Simulation summary

We ran r2SCAN on Al1 Ni1 Sc2 (P4/mmm, #123) and found that its shear modulus of elasticity is 46 GPa and its modulus of elasticity is 118 GPa.